Sb<sub>2</sub>TeS<sub>2</sub> (C2/m) by G0W0 with spin-orbit coupling => calculated electronic band gap 0.8 eV
strontium thallium nitride Sr3TlN (#194) by HSE06 => calculated electronic band gap 0.0 eV
KNa<sub>2</sub>FeO<sub>3</sub> (Pnma) by HSE06 => calculated electronic band gap 4.1 eV
Mg<sub>3</sub>Al<sub>2</sub>Se<sub>6</sub> (R3) by HSE06 => calculated electronic band gap 3.2 eV